The reaction O-WCl4* + AlMe3 → O-WMeCl3* + AlMe2Cl (ligand swap with a co-reactant; following O-H* + WCl5 → O-WCl4* + HCl; the grafted W is bonded to one O and one OH of the surface) on hydroxylated α-cristobalite SiO2(101) with 4.9 single silanols per nm² (1.63 nm² slab cell) was studied in HSE06-D3(BJ)//r2SCAN+rVV10 with a ωB97M-V cluster correction (remark: not checked against measurements), where its ΔE_ads before reaction (negative if bound) equals -1.13 eV, its reaction energy from separated reactants to separated products equals -0.74 eV, its energy of the adsorbed products relative to the separated reactants, before desorption equals -2.11 eV and its desorption energy of the gaseous product equals 1.37 eV. The reaction O-Zr(NMe2)3* + O3 → O-Zr(NMe2)2(NMeCH2-OOOH)* (oxidant's insertion; following O-H* + Zr(NMe2)4 → O-Zr(NMe2)3* + HNMe2; the grafted Zr is bonded to two O of the surface) on hydroxylated m-ZrO2(-111) with 4.5 bridging OH groups per nm² (1.33 nm² slab cell) was studied in ωB97M-V//r2SCAN+rVV10 (remark: not checked against measurements; an electron probably moves on adsorption; the surface has already gained unpaired spins), where its ΔE_ads before reaction (negative if bound) equals -1.37 eV. The reaction N-H* + SiH4 → N-SiH3* + H2 (first ligand exchange) on β-Si3N4(0001) with 6.0 NH2 and 6.0 NH per nm² (1.50 nm² cell) was studied in ωB97M-V//r2SCAN+rVV10 (remark: not checked against measurements), where its ΔE_ads before reaction (negative if bound) equals -0.27 eV, its reaction energy from separated reactants to separated products equals -0.57 eV, its energy of the adsorbed products relative to the separated reactants, before desorption equals -0.64 eV and its desorption energy of the gaseous product equals 0.07 eV. Within rev-vdW-DF2//r2SCAN+rVV10, the reaction AsH3(g) → AsH2* + H* (dissociative adsorption; AsH2 goes to the Si atom and H to the Ge atom) at two neighbouring rebonded atoms at a step's foot (bare Si and bare Ge) on Si(001)-(2×1):H surface with SB steps of the rebonded type, bare only at the reaction site (4.73 nm² slab cell) (remark: not checked against measurements) is found to have a ΔE_ads before reaction (negative if bound) of -0.95 eV and an E(product) − E(separated reactants) of -2.31 eV. Within ωB97M-V//r2SCAN+rVV10 with a CCSD(T) cluster correction, the etch step H2O2(g) → H2O (near the surface, with no covalent bond to it) + O (on the site's own Ge and its neighbour Si), with the surface's Ge-Si (the named bond) parted (the first reaction of H2O2 near the Ge-Si dimer bond of (*Si)2(*SiH)GeH; Ge in place of the reacting Si atom) on dimer-reconstructed Si(100)-(2×1) surface with each dimer atom capped by one H (lateral cell area of 1.18 nm²) (remark: not checked against measurements) is found to have an adsorption energy of the reactant in the initial state, negative when bound of -0.23 eV and an energy of the product relative to the separated reactants of -4.77 eV. The reaction Al(CH3)3(g) + H* → Al(CH3)2* + CH4(g) (exchange with a surface group; the two bonds swap partners) at a surface C atom at a step's edge on H-saturated 4H-SiC(0001) with single-bilayer steps (2.62 nm² slab cell) was studied in r2SCAN+rVV10 (remark: not checked against measurements), where its ΔE_ads before reaction (negative if bound) equals -0.49 eV, its reaction energy from separated reactants to separated products equals -0.64 eV, its energy of the adsorbed products relative to the separated reactants, before desorption equals -0.75 eV and its desorption energy of the gaseous product equals 0.11 eV. Within HSE06-D3(BJ)//r2SCAN+rVV10, the etch step *HfCl2 + HCl(g) → *HfCl2-Cl + H (on 1 O) (HCl splitting its H-Cl bond) on chlorinated monoclinic HfO2(-111), with 2.3 terminal Cl and 6.9 bridging Cl per nm² (at a site where one Hf atom starts bonded to O at 1.98, O at 2.03, O at 2.06, O at 2.17, O at 2.31, Cl at 2.42, Cl at 2.73 Å, 1.31 nm² cell) (remark: not checked against measurements; includes the strain of a crowded layer) is found to have an adsorption energy of the reactant in the initial state, negative when bound of -0.32 eV and an energy of the product relative to the separated reactants of 1.66 eV. The ligand transfer F* + Si(CH3)4 → CH3* + SiF(CH3)3, which hands CH3 to a top Al atom (originally bonded to 5 F) on α-AlF3(11-20) (1.39 nm² cell) was studied in RPBE//r2SCAN+rVV10 (remark: not checked against measurements), where its adsorption energy of the reactant in the initial state, negative when bound equals 0.17 eV, its reaction energy from the separated reactants to the separated products equals 0.26 eV, its ΔE from separated reactants to adsorbed products, prior to desorption equals 0.48 eV and its product desorption energy equals -0.21 eV.